When the second transition state in the aqueous oxidation of the Si-H bond of Si(SiH3)F2-H (a cluster model of silicon) by peracetic acid (3 further explicit waters, etchant at 1 mol/L, multistep oxidation; at this point: H-O forms, Si-H breaks, O-O breaks and H transfer) is calculated with B3LYP-D4/C-PCM, the r(Si–H_leaving) is 1.576 Å and the abs(ν$_{imag}$) is 544 cm⁻¹.

When the third transition state in the aqueous cleavage of the Si-H bond of SiH-H on an edge of a ten-atom cage cut from silicon and capped with H, as on a (100) face (a cluster model of silicon) by OH⁻ (3 further explicit waters, etchant at 1 mol/L, associative path; at this point: H transfer) is calculated with B3LYP-D4/C-PCM, the r(Si–H_leaving) is 3.339 Å and the abs(ν$_{imag}$) is 866 cm⁻¹.

We ran PBE0-D3(BJ) on gaseous SiH3(NSi2H6) (NSi2H6: disilylamido) and found that its r(Si-H) between the central atom and the ligand is 1.487 Å, its r(Si-N) between the central atom and the ligand is 1.735 Å, its intrinsic atomic orbital charge on the central Si is 0.79 e and its Q$_{Bader}$ of the central Si is 2.83 e.

We ran ωB97X-D3(BJ) on the reactant complex of the gas-phase reaction MoOF4 + SiH(NH2)3 → MoH(OSi(NH2)3)F4 (singlet; second reactant: a molecular model of a hydride on nitride; surface modeled: silicon nitride) and found that its r_Si–H (bond cleaved in the reaction) is 1.48 Å, its MBO(Si–H) for the bond broken during the reaction is 0.97, its d(Mo–H) for the bond formed by the reaction is 3.59 Å, its Mo-H MBO (bond formed on reaction) is 0.00, its d(Si–O) for the bond formed by the reaction is 3.75 Å and its Si-O MBO (bond formed on reaction) is 0.00.

When the first transition state in the aqueous cleavage of the Si-H bond of Si(OSiH3)3-H (a cluster model of silicon's native oxide) by acid hydrolysis with H3O⁺ (3 further explicit waters, etchant at 1 mol/L, associative path; at this point: Si-O forms) is calculated with B3LYP-D4/C-PCM, the r(Si–H_leaving) is 1.462 Å, the abs(ν$_{imag}$) is 81 cm⁻¹, the length of the forming Si–O bond is 2.280 Å and the angle between the incoming and leaving groups at the reaction center is 76 deg.

When the intermediate in the aqueous oxidation of the Si-H bond of Si(SiH3)3-H (a cluster model of silicon) by H2O2 with F⁻ (3 further explicit waters, etchant at 1 mol/L, its parts already together, multistep oxidation; at this point: adduct) is calculated with B3LYP-D4/C-PCM, the r(Si–H_leaving) is 1.488 Å, the new Si–F bond length is 1.941 Å and the ∠(new ligand–central atom–leaving group) is 86 deg.

When gaseous SiH2F2 is calculated with PBE0-D3(BJ), the r(Si-H) between the central atom and the ligand is 1.473 Å, the r(Si-F) between the central atom and the ligand is 1.586 Å, the intrinsic atomic orbital charge on the central Si is 1.46 e and the Q$_{Bader}$ of the central Si is 3.05 e.

We ran B3LYP-D4/C-PCM on the third transition state in the aqueous cleavage of the Si-H bond of SiH(SiH3)2-H (a cluster model of silicon) by OH⁻ (3 further explicit waters, etchant at 1 mol/L, associative path; at this point: H transfer) and found that its r(Si–H_leaving) is 3.367 Å and its abs(ν$_{imag}$) is 663 cm⁻¹.

When the gas-phase insertion SiH4 + SiH2 → Si2H6 is calculated with ωB97X-D3(BJ), the distance in the product between the formerly bonded Si and H atoms is 3.17 Å, the Mayer bond index for the cleaved Si-H bond in the product is 0.00, the Si-Si distance (new bond in the product) is 2.33 Å, the Si-Si Mayer bond order (new bond in the product) is 0.95, the newly formed Si–H bond distance in the product is 1.49 Å and the MBO of the newly formed Si–H bond in the product is 0.95.

We ran ωB97X-D3(BJ) on gaseous SiH3(StBu)⁺ (doublet, cation of: (tert-butanethiolato)silane) and found that its Si–H interatomic distance (central atom to ligand) is 1.473 Å, its interatomic distance d(Si-S) is 2.225 Å, its ∠H–Si–H is 115 deg, its smallest H–Si–S valence angle is 102 deg and its maximum bond angle θ(H-Si-S) is 105 deg.

When the second intermediate in the aqueous cleavage of the Si-H bond of Si(GeH3)F2-H (a cluster model of SiGe) by HF2⁻ (3 further explicit waters, etchant at 1 mol/L, associative path; at this point: adduct) is calculated with B3LYP-D4/C-PCM, the r(Si–H_leaving) is 1.500 Å.

We ran ωB97X-D3(BJ) on gaseous SiH(NSi2H6)⁺ (doublet, cation of: (disilylamido)hydridosilicon) and found that its Si–H interatomic distance (central atom to ligand) is 1.496 Å, its Si–N interatomic distance (central atom to ligand) is 1.631 Å and its H-Si-N angle (at the central atom) is 119 degrees.

We ran B3LYP-D4/C-PCM on the second transition state in the aqueous cleavage of the Si-H bond of Si(GeH3)2F-H (a cluster model of SiGe) by HF (3 further explicit waters, etchant at 1 mol/L, associative path; at this point: Si-H breaks and H transfer) and found that its r(Si–H_leaving) is 1.787 Å and its abs(ν$_{imag}$) is 998 cm⁻¹.

We ran B3LYP-D4/C-PCM on the first intermediate in the aqueous cleavage of the Si-H bond of Si(SiH3)F2-H (a cluster model of silicon) by HF2⁻ (3 further explicit waters, etchant at 1 mol/L, associative path; at this point: adduct) and found that its r(Si–H_leaving) is 1.480 Å.

When the transition state of the gas-phase ligand exchange SiH2I2 + SiH3N(CH3)2 → SiHI2N(CH3)2 + SiH4 (singlet path) is calculated with ωB97X-D3(BJ), the length of the forming Si–H bond is 1.65 Å and the Mayer bond index for the forming Si-H bond is 0.52.

We ran ωB97X-D3(BJ) on the vapor-phase abstraction reaction of SiH$_{3}$CH$_{3}$ with bromine atoms producing SiH$_{2}$CH$_{3}$ and HBr and found that its R_Si–H (reacting bond in reactant 1) is 1.49 Å, its Mayer bond order of the reacting Si-H bond in the first reactant is 0.95 and its q$_{Hirshfeld}$(Si) in the first reactant is 0.31 e.

We ran B3LYP-D4/C-PCM on the second transition state in the aqueous cleavage of the Si-H bond of Si(OH)2F-H by F⁻ (3 further explicit waters, etchant at 1 mol/L, associative path; at this point: Si-H breaks) and found that its r(Si–H_leaving) is 2.449 Å and its abs(ν$_{imag}$) is 311 cm⁻¹.

When the Si(SiH$_{3}$)F$_{2}$–H molecule in an aqueous medium (starting species, no attack yet on the dash-marked bond) is calculated with B3LYP-D4/C-PCM, the r(Si–H_leaving) is 1.476 Å.

When gaseous SiH2(OSiMe3)⁻ (singlet, anion of: dihydrido(trimethylsiloxo)silicon) is calculated with ωB97X-D3(BJ), the Si–H interatomic distance (central atom to ligand) is 1.553 Å, the Si–O interatomic distance (central atom to ligand) is 1.762 Å, the H-Si-H angle (at the central atom) is 92 degrees and the H-Si-O angle (at the central atom) is 98 degrees.

When gaseous SiH3F (name: fluorosilane) is calculated with ωB97X-D3(BJ), the Si–H interatomic distance (central atom to ligand) is 1.479 Å, the interatomic distance d(Si-F) is 1.606 Å, the ∠F–Si–H is 108 deg and the ∠H–Si–H is 111 deg.

We ran ωB97X-D3(BJ) on the RhCl(CO)···SiH$_{2}$Cl$_{2}$ precursor complex on the gas-phase oxidative-addition pathway to RhH(SiHCl$_{2}$)Cl(CO) (triplet state) and found that its r_Si–H (bond cleaved in the reaction) is 1.46 Å, its MBO(Si–H) for the bond broken during the reaction is 0.96, its d(Rh–Si) for the bond formed by the reaction is 3.22 Å, its Rh-Si MBO (bond formed on reaction) is 0.03, its d(Rh–H) for the bond formed by the reaction is 3.74 Å and its Rh-H MBO (bond formed on reaction) is 0.00.

We ran ωB97X-D3(BJ) on the activated complex of the insertion SiH$_{2}$I$_{2}$(g) + SiCl$_{2}$(g) → SiHCl$_{2}$SiHI$_{2}$(g) (singlet PES) and found that its breaking silicon–hydrogen bond distance is 1.69 Å, its Mayer bond order for the Si-H bond being cleaved is 0.44, its Si–Si bond-forming distance is 2.31 Å, its Si-Si Mayer bond order (forming bond) is 0.88, its length of the forming Si–H bond is 1.74 Å and its Mayer bond index for the forming Si-H bond is 0.48.

We ran B3LYP-D4/C-PCM on the third transition state in the aqueous cleavage of the Si-H bond of Si(GeH3)(OH)2-H (a cluster model of SiGe) by F⁻ (3 further explicit waters, etchant at 1 mol/L, associative path; at this point: H transfer) and found that its r(Si–H_leaving) is 4.209 Å and its abs(ν$_{imag}$) is 251 cm⁻¹.

When gaseous SiH2(SMe)⁺ (singlet, cation of: dihydrido(methanethiolato)silicon) is calculated with ωB97X-D3(BJ), the Si–H interatomic distance (central atom to ligand) is 1.466 Å, the interatomic distance d(Si-S) is 2.002 Å, the ∠H–Si–H is 122 deg, the smallest H–Si–S valence angle is 117 deg and the maximum bond angle θ(H-Si-S) is 121 deg.